DFT results

Calculations on GaNi3Ca2 in P63/mmc with DFT-r2SCAN yield a permittivity at 633 nm (ε1) of -8.9 and a permittivity at 633 nm (ε2) of 16.
Calculations on Ga3Ru4Cr in I4/mmm with DFT-r2SCAN yield an interband ε2 (3 eV) of 17 and an interband ε2 (5 eV) of 7.9.
With DFT-r2SCAN, we obtain for In3AgPdIrY3 in P-6 a colour CIELAB (L*) of 78, a colour CIELAB (a*) of -1, a colour CIELAB (b*) of 5 and a colour CIELAB (C*) of 5.
With DFT-r2SCAN, we obtain for ordered Ba0.5Sr0.5ZrO3 in P4/mmm a mean electron effective mass of 0.56 electron masses.
With r²SCAN+rVV10, we obtain for C2H10As2N2O4 in C2/c an electrons per atom (filled shells, C 2p) of 2.9, a band centre from the valence band top (filled shells, C 2p) of -6.03 eV, an electrons per atom (filled shells, H 1s) of 0.6, a band centre from the valence band top (filled shells, H 1s) of -6.77 eV, an electrons per atom (filled shells, As 4s) of 1.3 and a band centre from the valence band top (filled shells, As 4s) of -7.05 eV.
With r²SCAN+rVV10, we obtain for NiLa6Te2 in P-62m a volume of 30.2 Å³ per atom.
Calculations on Sn4Mg4Sr3 in Immm with DFT-r2SCAN yield a sunlight absorbed by an opaque piece of 49 %, a daylight through a 10 nm film of 12 %, a width of hyperbolic range of 0.11 eV and a mean interband ε2 from 800 to 2500 nm of 4.8.
With r²SCAN+U, we obtain for ScMnF5 in C2/c an energy above hull of 42 meV/atom and a density of 3.26 g/cm³.
With DFT-r2SCAN, we obtain for InZn2PdLa in Imm2 a states at the Fermi level of 0.63 per eV per atom.
With r²SCAN+rVV10, we obtain for ordered GaTeI0.5Cl0.5 in Cm an electron mass (along b) of 0.15 m_e, an electron mass (at 18° from c) of 0.53 m_e and an electron mass (at 18° from the normal to the bc plane) of 3.3 m_e.
Calculations on MoNaRb2OF5 in Fmm2 with r²SCAN+U shifted to the HSE06 gap yield a refractive index at 589 nm (along a) of 1.55, a refractive index at 589 nm (along b) of 1.54 and a refractive index at 589 nm (along c) of 1.71.
With r²SCAN+rVV10, we obtain for C12H14AgF6N6Sb in C2/c a mean electron effective mass of 6.20 electron masses.
With DFT-r2SCAN, we obtain for Bi4PtPd3 in Cm a formation energy of -0.24 eV per atom.
With DFT-r2SCAN, we obtain for CuRhMgSr in R3m a resistivity times mean free path along worst axis of 27.6 ×10⁻¹⁶ Ω m².
Calculations on Sr2BaAs2 in P-3m1 with r²SCAN+rVV10 shifted to the HSE06 gap yield a calculated onset above band gap of 0.14 eV, an onset of direct absorption at 10 per μm of 2.51 eV, a direct absorption at 589 nm of 0.00 per μm and an efficiency of an ideal solar cell 0.5 μm thick by direct absorption of 17.7 %.
With DFT-r2SCAN, we obtain for ZnB2S4O16 in P21/c an elastic constant (C44) of 31.2 GPa, an elastic constant (C55) of 49.2 GPa, an elastic constant (C66) of 37.3 GPa, an elastic constant (C15) of 29.0 GPa, an elastic constant (C25) of 22.6 GPa and an elastic constant (C35) of 19.1 GPa.